Calculated properties

At the r2SCAN+rVV10 level, substitutional Mn on the W site (MnW) in beta-WSi$_2$ (substitution level 1/9) (remark: doubtful: the moment doesn't fit the electron count, so bands are partly filled on this k-mesh) shows a net spin magnetic moment per cell of 1.443 Bohr magnetons and a maximum local spin moment of 1.891 Bohr magnetons. According to GGA-PBE, substitutional vanadium on the Ti site in tetragonal TiHfO$_4$ in I-4m2, no. 119 (substitution level 1/5) has a net spin magnetic moment per cell of 0.999 Bohr magnetons and a maximum local spin moment of 0.851 Bohr magnetons.